Simulation summary

Crystal; Space group; System; Theory; Remark; Result
orthorhombic TaNbV₂O₁₀ (tantalum niobium vanadium oxide); Amm2; (001) plane strained biaxially by +2%; PW91; doubtful; CBM effective mass 1.15 m0
Nb2V2CN3; Cm; -; DFT-PBE; -; average volume per atom 10 Å³/atom